DFT results

crystal & space group & functional & magnetic moment [μB/atom] \\
\hline
monoclinic InTiWN2 & #12 & r2SCAN meta-GGA & 0.0 \\
orthorhombic CaAgCuCl4 & #74 & r2SCAN meta-GGA & 0.0 \\
monoclinic SrCoMoN3 & #11 & r2SCAN meta-GGA & 0.0 \\
Zn2HfGeO6 & P21/c & r²SCAN+rVV10 & 0.0 \\
cubic CoAl2 & #225 & r2SCAN meta-GGA & 0.0 \\
orthorhombic RbTiCdAs2 & #73 & r2SCAN meta-GGA & 0.0 \\
tetragonal V2RuRhAs2 & #115 & r2SCAN meta-GGA & 0.2 \\
monoclinic GaTi3N4 & #6 & r2SCAN meta-GGA & 0.0 \\
triclinic Cr3Ir4MoO20 & #1 & r2SCAN meta-GGA & 0.0 \\
tetragonal V2Cr3Si & #131 & r2SCAN meta-GGA & 0.0 \\
orthorhombic RhOF & #31 & r2SCAN meta-GGA & 0.0 \\
monoclinic N2S3Cl2 & #4 & r²SCAN+rVV10 & 0.0 \\
rhombohedral ScGaO & #148 & r2SCAN meta-GGA & 0.0 \\
orthorhombic ThZr5Ni2 & #38 & r2SCAN meta-GGA & 0.0 \\
monoclinic HfV2Co & #11 & r2SCAN meta-GGA & 0.0 \\
trigonal BeAl2O4 & #164 & r2SCAN meta-GGA & 0.0 \\